DFT results

Formula & Space group & System & Method & Remark & Result \\
\hline
Hg₂MgS₃ & No. 36 & antisite S on the Hg sublattice & r2SCAN+rVV10 with HSE06 band edges & further charges may be stable & number of singly occupied orbitals in the +2 charge state 0.00; number of singly occupied orbitals in the +1 charge state 1; number of singly occupied orbitals in the 0 charge state 0.00; number of singly occupied orbitals in the -2 charge state 0.00 \\
InZnAgTe₃ & No. 8 & Sn atom occupying an In lattice site, at the chemical potential limit most favorable to the defect & r2SCAN+rVV10 with HSE06 band edges & - & E_form at the VBM (q = +1) 0.24 eV; E_form at the VBM (q = 0) 0.89 eV; E_form at the VBM (q = -1) 1.74 eV \\
C6H6CuN8O4 & P21/c & (001) surface, ending in N (out of ON2) over N, CH, ON (out of ON2) and N, from the bulk band edges & r2SCAN+rVV10 & - & ionization potential 7.10 eV \\
Pd₄B(11-1) surface & No. 15 & top layer Pd, then Pd, Pd and PdB & r2SCAN meta-GGA & - & shift of the outer Pd atoms toward the vacuum, relative to the slab midplane -0.12 Å \\
Y₃Si₆N₁₁(100) surface & No. 100 & top layer N, then Si, from the bulk band edges & r2SCAN meta-GGA & - & E_vac − E_CBM 1.69 eV \\
ZrAl₂Er₂Ba₅O₁₃(0001) surface & No. 194 & top layer a half-occupied layer of BaO, then Al, from the bulk band edges & HSE06 hybrid DFT & 4f levels left out & ionization potential 5.16 eV \\
Ag2AlF6 & P21/c & (011) surface, ending in F over AgF, F and AgF2 & r2SCAN meta-GGA & - & direction-averaged surface stress (tensile positive) 0.1 N/m \\
orthorhombic SiSe₂ & - & F atom occupying a Se lattice site, at the chemical potential limit most favorable to the defect & r2SCAN+rVV10 with HSE06 band edges & - & E_form at the VBM (q = +1) 0.58 eV; E_form at the VBM (q = 0) 1.73 eV; E_form at the VBM (q = -1) 3.54 eV \\
ordered Ga₀.₂₅Al₀.₇₅As & No. 215 & Al diffusing interstitially, ion charge: 3, path: the easiest & r2SCAN on a learned potential's paths & - & diffusion energy barrier 1.14 eV \\
Al2GeO4F2 & Pnma & F on O's site, site 4c at 0.03 0.25 0.28 & HSE06 hybrid DFT & - & ε(+/0) − Ev 4.94 eV; Ec − ε(+/0) 1.52 eV; ε(0/−) − Ev 5.16 eV; Ec − ε(0/−) 1.30 eV \\
PaSBr3 & C2/m & - & r2SCAN+rVV10 & - & depth of the monolayer valence band maximum below the vacuum level 7.26 eV; electron affinity of the monolayer 5.26 eV; overall nucleus-to-nucleus thickness of the 2D sheet 4.99 Å; d_interlayer (bulk) 6.28 Å; d_min (interlayer, atom to atom) 3.54 Å \\
Fe₃Hf₂Sc(001) surface & No. 123 & top layer Sc, then Fe & r2SCAN meta-GGA & - & electron work function 3.14 eV \\